Task: estimate the DFT (PBE) result for cubic Ni3Ge3Si4 (Im-3m, cubic).
Answer: largest atomic spin magnetic moment 0.000 Bohr magnetons

Q: What does MACE-MPA-0 (machine-learned potential) give for tetragonal Sr2RuNbO6 (P4/mmm, tetragonal)?
A: The volume per atom is 13.3 Å^3/atom.

Q: What does DFT (PBE) give for matlockite-type SrFBr (P4/nmm, tetragonal) (uniaxial [110] strain of -1%)?
A: The εs is 9.7.

Q: What does DFT (PBEsol) give for orthorhombic HfRuNbN3 (Imm2, orthorhombic) (under 16 GPa pressure)?
A: The cell parameter a is 3.094 Å, the unit-cell edge length b is 4.107 Å, the length of lattice vector c is 10.07 Å, the crystal density is 10.76 g/cm3, the mean nearest-neighbour distance is 2.065 Å and the ⟨d⟩ from the Ru site to its 6 NNs is 2.308 Å.

Task: estimate the DFT (r2SCAN) result for monoclinic HfVO4 (Pc, monoclinic) (under biaxial strain of -3% in the (001) plane, other dimensions fixed).
Answer: largest atomic spin magnetic moment 0.995 Bohr magnetons, E(ε) − E(0) 34.48 meV per atom and direction-averaged in-plane stress σip (positive for tension) -17.89 GPa

Task: estimate the LAK result for rhombohedral Ca2P (R-3m, rhombohedral).
Answer: electronic density of states near the Fermi level (within about 0.2 eV) 0.455 states/eV per atom and mean Fermi velocity ⟨vF⟩ 3.814 10⁵ m/s

Q: What does PET-OMat-S (machine-learned potential) give for monoclinic Hf6C5 (C2/m, monoclinic)?
A: The volume per atom is 13.7 Å^3/atom.

Task: estimate the DFT (PBEsol) result for fcc In.
Answer: electronic density of states near the Fermi level (within about 0.2 eV) 0.452 states/eV per atom, mean Fermi velocity ⟨vF⟩ 14.63 10⁵ m/s, elastic constant C11 43.80 GPa, elastic constant C12 44.44 GPa and elastic constant C44 10.35 GPa